Calculated properties

Formula & Space group & System & Method & Remark & net magnetic moment μ [μB/atom] \\
\hline
MoMn$_2$Al & Fm-3m & -4.5% biaxial strain in the (001) plane & r2SCAN & doubtful & 1.32 \\
VCu3 & Pm-3m & - & EV93 & - & 0.78 \\